Simulation summary

| Formula | Symmetry | System | Theory | Remark | Result |
|---|---|---|---|---|---|
| Ga2K2As3 | P21/c | uniaxial strain ε = +1.5% along [100] | LDA | - | hole conductivity effective mass (directional harmonic mean) 0.332 m0 |
| InBa2SbP | P21/m | at 2 gigapascals | PBEsol+D3(BJ) | - | electronic DOS in a window of about ±0.2 eV centered on the Fermi energy 0.480 states/eV per atom |
| ZrHfN2 | P-6m2 | - | HSE06 | doubtful | average Fermi velocity 6.968 10⁵ m/s |
| Nb2FeCo2 | Immm | - | PBEsol | - | electronic DOS in a window of about ±0.2 eV centered on the Fermi energy 1.067 states/eV per atom; spin polarization ratio near the Fermi energy -1.60 %; highest spin magnetic moment among all atomic sites 1.714 μ_B |
| CaNiN | P42/mmc | - | r2SCAN+rVV10 | - | formation energy per atom -0.79 eV per atom |
| Bi2GeO5 | Cmc21 | - | r2SCAN | - | m_e* 0.50 m0 |
| BiSnCsBr6 | P312 | - | PBEsol | - | m_e* 0.63 m0 |
| CuRu2Zr3 | Cmmm | - | PBEsol | - | electronic DOS in a window of about ±0.2 eV centered on the Fermi energy 0.645 states/eV per atom |